Calculated properties

DFT (r2SCAN) gives Si self-diffusion along the Σ19 (331)[1-10] symmetric tilt grain boundary in diamond-cubic Si (charge 0) (remark: not checked against measurements) a SIA formation energy of Si of 2.86 eV.